{"formula": "Ga6AsSb5", "sg": "Pmm2", "xc": "rMS-RPBEl", "volume [Å^3/atom]": 28.5}
{"formula": "IrGaS", "sg": "Pmn21", "xc": "r²SCAN", "cell parameter a [Å]": 2.924, "lattice constant b [Å]": 5.437, "cell parameter along the c axis [Å]": 6.149, "mass density [g cm⁻³]": 9.988, "average nearest-neighbor distance ⟨d_NN⟩ [Å]": 2.351}
{"formula": "rhombohedral NiSrBr₆", "sg": "R-3m, #166", "xc": "PBEsol", "volume [Å^3/atom]": 28.2}
{"formula": "GaAlO3", "sg": "Cm", "xc": "PET-OMAD-S (machine-learned potential)", "volume [Å^3/atom]": 13.3}
{"formula": "tetragonal TaSe₄", "sg": "P4/mcc, #124", "xc": "PBEsol", "remark": "doubtful", "DOS near E_F (about ±0.2 eV) [states/eV per atom]": 0.281}
{"formula": "tetragonal ordered In₀.₂₅Ga₀.₅Al₀.₂₅P", "sg": "I-42m, #121", "xc": "TM", "volume [Å^3/atom]": 21.3}
{"formula": "tetragonal CoYBN", "sg": "P4/nmm, #129", "xc": "r²SCAN", "ΔH_f [eV/atom]": -1.17}
{"formula": "orthorhombic InIr₂Y₂", "sg": "Immm, #71", "xc": "r²SCAN", "cell parameter a [Å]": 4.380, "lattice constant b [Å]": 5.893, "cell parameter along the c axis [Å]": 8.320, "mass density [g cm⁻³]": 10.47, "average nearest-neighbor distance ⟨d_NN⟩ [Å]": 2.764}